First-principles data

* RuAl(110) surface carrying 16.0 adsorbed bromine atoms per nm², with no adsorbates beforehand, removal of one surface atom as AlBr3(g), 1.00 nm² cell: r2SCAN+rVV10 (remark: not checked against measurements; a rebuilt layer, which a real surface needn't reach; an upper bound; r2SCAN+rVV10's magnetism here may be an artefact) removal energy (at the easiest site found, with any ligands taken from the surface) 0.84 eV
* *H2O → *OH + *H on Ru(10-15) predosed with oxygen to 13.3 atoms nm⁻², 1.35 nm² cell: RPBE//rev-vdW-DF2 (remark: the barrier may be too high, as the path starts above the reactants' lowest state; the layer rearranges into a higher form than its reference, and a lower one may exist; the search may have missed a lower arrangement of the layer) energy of the transition state relative to the gas-phase reactant 1.87 eV, energy of the transition state less that on the clean surface, both relative to the gas 1.58 eV
* Lu-substituted wurtzite Ga0.75Sc0.25N (16.7% cation-site substitution), stress-free, one quasi-random Ga28Sc12Lu8N48 cell: LDA (remark: not checked against measurements) electromechanical coupling kt² 19.7 %
* diffusion of the Ti self-interstitial along the coincidence interface of C54 TiSi2(001) with two sheets of graphene, matched at 1:4 surface cells, rotated by 0.1°, graphene strained by -2.8% and -3.4%, with a the shortest axis and c the longest: RPBE+D4 (remark: the same calculation in r2SCAN missed its lab check; an idealized interface; the defect's lowest form includes an antisite, and might come apart; its dispersion energy is unsure) migration barrier (along [110]) 2.73 eV, migration barrier (in the plane, perpendicular to [110]) 2.55 eV
* disilicon dinitride oxide (Si2N2O) (Cmc21), substitutional titanium on the silicon site (Ti_Si), charge 0, atom: O with 1 Si at 1.62 Å and 1 Ti at 1.80 Å, 1.8 Å from the defect: r2SCAN ΔSCF (remark: such values missed their lab check) core-level O 1s binding-energy shift (relative to the perfect crystal) -0.86 eV, initial-state part of the O 1s shift (relative to the perfect crystal) -0.18 eV, final-state (screening) part of the O 1s shift (relative to the perfect crystal) -0.68 eV
* a-InGaZnO4 (low density, 5.24 g/cc), Zn atom (bonded to 3 O and 1 H; to 4 O without the defect; 1.73 Å from the defect) at an O vacancy holding one H (charge +1; as H on metal; the missing O was bonded to 2 Ga and 1 Zn; nearest metals Ga at 1.7 Å, Zn at 1.8 Å, Ga at 2.8 Å, Zn at 3.4 Å and Ga at 3.7 Å): LAK on r2SCAN geometries (remark: such values missed their lab check; a learned potential made the glass; the structure isn't a minimum in HSE06; includes a lasting rearrangement of the glass) quadrupole coupling C_Q of ⁶⁷Zn 29.6 MHz
* Sc,W-codoped polar orthorhombic Hf0.5Zr0.5O2 (Pca2₁) with 6.25% Sc and 3.12% W on the cation sites, stress-free, one quasi-random Zr15Hf14Sc2WO64 cell: HSE06 (remark: not checked against measurements) calculated band gap (counting any defect levels) 4.2 eV
* Si_2O≡Si dangling bond near the Si(001)/Al2O3 interface, 0.6 Å into the Si from interface 2, the lower (001) face of Si against Al2O3, total charge +1, reaction: Si-H + H on an anion → bare Si + H2: r2SCAN (remark: one path at one site in one model; the same calculation in HSE06 missed its lab check) reverse barrier 0.37 eV
* gas-phase ion-pair formation e⁻ + Nb(NtBu)(OH) → Nb(OH)⁻ + NtBu⁺ (rearranged) + e⁻: PBE0-D3(BJ)//ωB97X-D3(BJ) (remark: not checked against measurements; a ground state's spin is unsure) thermochemical threshold energy at 0 K 10.52 eV
* Hf-site co-substituted SrHfO3 perovskite (1 Sc + 1 Ta, 8-f.u. cell), lowest arrangement found, stress-free, space group P-1: PBEsol (remark: not checked against measurements) lowest zone-center optical phonon (40-atom cell, no LO-TO splitting) 67 cm-1, highest zone-center optical phonon (40-atom cell, no LO-TO splitting) 816 cm-1
* 4H-carborundum (P63mc), substitutional sulfur on the silicon site (S_Si), on the quasi-cubic site of Si, net spin 0 μB at charge 0 and 1 μB at charge -1, in a metastable form at charge 0: HSE06 (remark: from an extrapolated curve; such values missed their lab check) relaxation energy (charge -1, from the geometry of charge 0) 0.46 eV, Huang Rhys factor (charge -1, from the geometry of charge 0) 6.3
* reaction Si(SiH3)3-SiH3 + F⁻ (Si-Si cleavage, aqueous, Si cluster model), 3 further explicit waters, etchant at 1 mol/L, direct path with no adduct: DLPNO-CCSD(T)/CBS//B3LYP-D4 plus ωB97M-V/SMD solvation (remark: this method missed its lab check; the change with temperature is unreliable) log10 of the Eyring rate per bond in s⁻¹ (80 °C, 1 mol/L of etchant) -9.8